DFT results

compound, symmetry, system, method, remark, result
La2MgO2Se2, P42/nmc, -, r²SCAN, -, crystallographic density D_x 5.34 g/cm^3; decomposition energy (negative if stable) 53 meV/atom; crystal binding energy relative to isolated atoms 5.75 eV atom⁻¹
molybdenum indium aluminum antimonide MoIn3Al8Sb12, "P1, No. 1", (231) facet, r²SCAN, may be polar, surface energy 0.57 J/m²
gadolinium carbide Gd2C, "R-3m, No. 166", -, r2SCAN+rVV10, -, interlayer sliding barrier 1.91 meV Å⁻²; barrier height for layer gliding (at the higher-barrier gap where there are two) 1.91 meV Å⁻²
monoclinic As2Se3, -, Be-on-As substitution, "r2SCAN+rVV10, against HSE06's band edges", -, acceptor charge transition level referenced to the VBM 0.48 eV; depth of the defect's deepest level from the nearer band edge 0.48 eV; defect emission peak energy 1.24 eV; classical carrier capture barrier ΔE_b 1.39 eV
indium sulfide InS, "Pnnm, No. 58", Mg-on-In substitution, "the study of a defect (r2SCAN, against HSE06's band edges, with one trapped carrier's self-interaction removed)", -, "energy of formation of the defect with the Fermi energy at the gap centre, in the growth limit that favours it 1.40 eV"
ScAgZn4, F-43m, -, r²SCAN, -, crystallographic density D_x 7.24 g/cm^3; decomposition energy (negative if stable) 67 meV/atom; crystal binding energy relative to isolated atoms 2.32 eV atom⁻¹; electronic density of states at the Fermi level N(E_F) 0.55 per eV per atom
scandium magnesium cobalt boride ScMgCo4B4, "P4/mmm, No. 123", -, r²SCAN, -, magnetic moment 0.00 μB per atom
MnCo intermetallic, "Pm-3m, No. 221", (110) facet, r²SCAN, -, DFT-r2SCAN adsorption energy of atomic hydrogen -0.91 eV; DFT-r2SCAN adsorption energy of atomic sulfur -2.86 eV; r2SCAN adsorption energy of H relative to that of S 1.96 eV
Cu7Si, Fm-3m, interstitial O, r²SCAN, -, effective volume of one added oxygen atom 11.5 Å3; change in total magnetic moment of the cell on adding one O atom 0.00 μB
Cu2HgSiSeS3, Cm, -, HSE, -, p-type Fermi surface complexity factor calculated with the HSE06 hybrid functional 2.2; HSE06 hole effective mass along the lightest direction 0.32 m_e; maximum effective mass of holes over all directions with the HSE06 hybrid functional 2.09 m_e; min[E_VB1(k) − E_VB2(k)] for the top two valence bands near the VBM (HSE06) 0.03 eV; assured HSE06 complexity factor for holes 2.1; assured hole density-of-states effective mass (HSE06) 1.08 m_e
BiGa35Se36, P3m1, -, HSE06+D3, -, average volume per atom 24.0 Å^3/atom
ZrW2 intermetallic, "Fd-3m, No. 227", (110) facet, r²SCAN, -, surface energy 3.20 J/m²